DFT results

compound	space group	system	method	remark	log10 of the vacancies per host atom needed to trap half of the F (100 °C)	log10 of the vacancies per host atom needed to trap half of the F (400 °C)	log10 of the vacancies per host atom needed to trap half of the F (800 °C)
Al1 Sc1	No. 221	one F atom captured by the Sc monovacancy	r2SCAN+rVV10 on rescaled r2SCAN geometries	not checked against measurements	-5.3	-3.3	-2.3
Al1 N2 Ti1	No. 141	one F atom captured by the N monovacancy	r²SCAN	not checked against measurements	-79.2	-44.0	-27.7
N1 Ti2	No. 136	one F atom captured by the Ti monovacancy	r²SCAN	not checked against measurements	-18.0	-10.2	-6.5
Al2 Pt1	No. 225	one F atom captured by the Pt monovacancy	r2SCAN+rVV10 on rescaled r2SCAN geometries	not checked against measurements; a lower, broken-up form of the interstitial isn't counted	-32.7	-18.3	-11.7
Ni3 Si1	No. 221	one F atom captured by the Si monovacancy	RPBE on rescaled r2SCAN geometries	not checked against measurements; it has a very soft mode at the vacancy, so its vibrations are rough	-38.5	-22.2	-14.7
Al1 Ti1	No. 123	one F atom captured by the Ti monovacancy	r2SCAN+rVV10 on rescaled r2SCAN geometries	not checked against measurements; run without spin, though r2SCAN would give the crystal moments	-15.8	-9.2	-6.2
Pd2Si	P-62m	F trapped at a vacancy of Pd, the lowest of the inequivalent Pd sites	PBEsol on rescaled r2SCAN geometries	not checked against measurements	-14.8	-8.6	-5.8
W	No. 223	F–vacancy complex, energetically most favorable W site	r²SCAN	not checked against measurements	-46.0	-25.7	-16.3
Ru	No. 194	F–vacancy complex	PBEsol on rescaled r2SCAN geometries	not checked against measurements	-62.3	-34.9	-22.2
Mo3 Si1	No. 223	one F atom captured by the Mo monovacancy	PBEsol on rescaled r2SCAN geometries	not checked against measurements	-46.4	-25.9	-16.4
Ni1 Si1	No. 62	one F atom captured by the Ni monovacancy	PBEsol on rescaled r2SCAN geometries	not checked against measurements	-27.9	-15.6	-9.9
Co	No. 225	F–vacancy complex, FM spin configuration	PBEsol on rescaled RPBE geometries	not checked against measurements	-37.7	-21.6	-14.1
Al	No. 225	F–vacancy complex	RPBE on rescaled r2SCAN geometries	not checked against measurements	-13.4	-7.6	-4.9
Al1 Ni3	No. 221	one F atom captured by the Ni monovacancy	r2SCAN+rVV10 on rescaled r2SCAN geometries	not checked against measurements; run without spin, though r2SCAN would give the crystal moments	-35.4	-20.3	-13.3
RhAl	Pm-3m	F trapped at a vacancy of Rh	PBEsol on rescaled r2SCAN geometries	not checked against measurements	-41.4	-23.6	-15.3
Al1 Os1	No. 221	one F atom captured by the Os monovacancy	PBEsol on rescaled r2SCAN geometries	not checked against measurements	-46.3	-26.1	-16.8
Al3Sc	Pm-3m	F trapped at a vacancy of Sc	r²SCAN	not checked against measurements	-13.1	-7.5	-4.8
Al3 Nb1	No. 139	one F atom captured by the Al monovacancy, energetically most favorable Al site	r²SCAN	not checked against measurements	-21.4	-12.2	-7.9
HfN	Fm-3m	F trapped at a vacancy of N	r2SCAN+rVV10 on rescaled r2SCAN geometries	not checked against measurements	-30.8	-17.7	-11.7
IrO2	P42/mnm	F trapped at a vacancy of O	RPBE on rescaled r2SCAN geometries	not checked against measurements	-68.2	-37.8	-23.8
Al1 Co1	No. 221	one F atom captured by the Al monovacancy	r²SCAN	not checked against measurements; run without spin, though r2SCAN would give the crystal moments; run without spin, though it lies lower with spin	-36.5	-20.9	-13.7
Mo	No. 229	F–vacancy complex	PBEsol on rescaled r2SCAN geometries	not checked against measurements	-47.5	-26.7	-17.1
Rh	No. 225	F–vacancy complex	r²SCAN	not checked against measurements	-46.5	-26.7	-17.6
Al1 Mo3	No. 223	one F atom captured by the Al monovacancy	r²SCAN	not checked against measurements	-36.2	-20.5	-13.2